Computed values

[r2SCAN] zinc-blende ZnO: bulk modulus B0 = 150 GPa [experimental value: ZnO (wurtzite, P63mc): bulk modulus 139.4 GPa]
[r2SCAN] cesium magnesium antimonide (CsMgSb) (P4/nmm): bulk modulus B0 = 19 GPa